According to r2SCAN, Cu3AuAl4 (space group P4/mmm) (lattice parameters set to Rh3AuAl4 values) has a theoretical E_g of 0.00 eV.